AsTe₂ [P2₁, No. 4]
functional: r2SCAN+rVV10
mean Bader charge on arsenic atoms: 0.13 e
mean Bader charge on tellurium atoms: -0.06 e